Simulation summary

BaZnGa (No. 2)
functional: r2SCAN
ΔHf: -0.4 eV per atom

NiPt6Cu5 (No. 10)
functional: r2SCAN
ΔHf: -0.1 eV per atom

PaCo2SiC (Cmcm)
functional: r2SCAN
ΔHf: -0.5 eV per atom

V3W3B8 (No. 25)
functional: r2SCAN
ΔHf: -0.6 eV per atom